DFT results

Compound  Space group  System  experiment  Functional  Result
orthorhombic HfMoZrCN2  Cmcm  at 4 GPa  -  optB88-vdW  DOS within ~0.4 eV of EF 0.539 states/eV per atom
CoRh3Si8  P422  -  -  PBEsol  DOS within ~0.4 eV of EF 0.323 states/eV per atom; shear modulus (VRH average) 79.89 GPa; aggregate Young's modulus Y (VRH) 210.6 GPa; largest normal-mode wavenumber at the simulation cell's Brillouin-zone center 429.4 1/cm; alloy formation enthalpy from the I4/mcm parent compounds CoSi2 and RhSi2 16.49 meV/atom; ν (Hill average) 0.318
Hf2W3VC6  P3m1  -  -  AM05  DOS within ~0.4 eV of EF 0.408 states/eV per atom
BaAlAs2O8  P-3m1  -  -  PBEsol  DOS within ~0.4 eV of EF 0.568 states/eV per atom; shear modulus (VRH average) 28.67 GPa; aggregate Young's modulus Y (VRH) 76.04 GPa; C11 163.1 GPa; C12 85.40 GPa; C13 33.04 GPa
PtPbS  Pca21  -  -  HLE17  DOS within ~0.4 eV of EF 0.235 states/eV per atom
monoclinic Nb-W compound Nb2W  C2/m  -  -  TM  DOS within ~0.4 eV of EF 0.976 states/eV per atom
orthorhombic InAlB2Sb3P  Pmm2  -  -  PBEsol  DOS within ~0.4 eV of EF 0.232 states/eV per atom; shear modulus (VRH average) 33.56 GPa; aggregate Young's modulus Y (VRH) 86.74 GPa; largest normal-mode wavenumber at the simulation cell's Brillouin-zone center 598.3 1/cm; alloy formation enthalpy from the Pmm2 parent compounds InAlB2P4 and InAlB2Sb4 20.73 meV/atom; ν (Hill average) 0.292
orthorhombic Ru-Ir compound RuIr3  Fmmm  -  -  r2SCAN  DOS within ~0.4 eV of EF 0.900 states/eV per atom
monoclinic Sn2Pb3Se6 (tin lead selenide)  C2  fixed Sn2Ge3Se6 cell  -  HSE06  DOS within ~0.4 eV of EF 0.159 states/eV per atom
orthorhombic ordered In2Si0.5Ge0.5STe2  Amm2  -  -  OFR2  DOS within ~0.4 eV of EF 0.392 states/eV per atom
CsCl-type MgSc  -  -  -  PBEsol  DOS within ~0.4 eV of EF 1.118 states/eV per atom; shear modulus (VRH average) 30.08 GPa; aggregate Young's modulus Y (VRH) 75.63 GPa; C11 67.10 GPa; C12 44.35 GPa; C44 56.31 GPa
monoclinic Pd6AgAu3Sb2 (palladium silver gold antimonide)  Cm  -  -  LDA  DOS within ~0.4 eV of EF 0.419 states/eV per atom
tetragonal Mn-Sn compound MnSn2  I4/mcm  -  ordered moment = 2.36 μB (CuAl2 (C16) type, for Mn, 77 K, neutron diffraction)  mBEEF  DOS within ~0.4 eV of EF 0.675 states/eV per atom; spin polarisation in the vicinity of the Fermi level -32.01 %; maximum site-projected spin moment 3.476 μ_B
monoclinic ScInTe2 (scandium indium telluride)  Cm  -  -  r2SCAN  DOS within ~0.4 eV of EF 0.227 states/eV per atom
monoclinic ordered HfZrGe0.5Si0.5  C2  -  -  WC  DOS within ~0.4 eV of EF 0.548 states/eV per atom
trigonal ordered PtS0.75Se1.25  P3m1  -  -  rev-vdW-DF2  DOS within ~0.4 eV of EF 0.208 states/eV per atom
trigonal ordered GeS0.5Se0.5Te  P3m1  -  -  rVV10  DOS within ~0.4 eV of EF 0.597 states/eV per atom
tetragonal RhB (rhodium boride)  I4/mmm  -  -  HISS+SOC  DOS within ~0.4 eV of EF 0.223 states/eV per atom
monoclinic Pt-Pd compound Pt5Pd  P2/m  -  -  PBEsol  DOS within ~0.4 eV of EF 1.502 states/eV per atom
In3GaSb2As6  P3m1  on the lattice of In3GaAl2As6  -  AM05  DOS within ~0.4 eV of EF 0.291 states/eV per atom
orthorhombic Fe2PdPtNi4B4  Amm2  -  -  r2SCAN+rVV10  DOS within ~0.4 eV of EF 0.638 states/eV per atom; spin polarisation in the vicinity of the Fermi level -32.94 %; maximum site-projected spin moment 2.756 μ_B
orthorhombic Pd3O4 (palladium oxide)  Cmmm  -  -  optB86b-vdW+SOC  DOS within ~0.4 eV of EF 0.485 states/eV per atom
corundum-type V2O3  -  -  ordered moment = 1.2 μB (for V)  PBEsol  DOS within ~0.4 eV of EF 0.514 states/eV per atom; spin polarisation in the vicinity of the Fermi level 22.48 %; maximum site-projected spin moment 0.868 μ_B
orthorhombic PbSi7C2Ge6  Imm2  -0.8% [001] uniaxial strain  -  r2SCAN  DOS within ~0.4 eV of EF 0.189 states/eV per atom; energy difference ΔE with respect to the unstrained lattice 0.352 meV/atom; stress along the uniaxial loading direction (positive for tension) -0.707 GPa